Calculated properties

Compound; Symmetry; Method; Calculated energy gap [eV]
SnLiNaS2; P4/nmm; HSEsol; 1.04